Simulation summary

| Formula | Space group | Theory | Remark | ΔE_mix vs. P-62m Ca5Ir3O12 and P-62m Ca5Ir3S12 [meV/atom] |
|---|---|---|---|---|
| Ca5Ir3S9O3 | P-62m | DFT (PBEsol) | doubtful: the cell and its end members may not have kept one structure | 189.9 |